First-principles data

Compound, Symmetry, Method, Result
Ni2FeS2, C2, r2SCAN meta-GGA, theoretical density 5.71 g/cm³; signed distance to the hull of all other phases (positive above) 85 meV atom⁻¹; cohesive energy 4.34 eV per atom; DOS at EF 0.45 per eV per atom
NaGeTe2, P2/c, r²SCAN+rVV10, cell volume per atom 32 Å3/atom